[DFT (r2SCAN)] HfWO4 in Pmn21, No. 31, (010) facet, 9.8 Å thick film: DOS near EF (about ±0.2 eV) = 0.321 states/eV per atom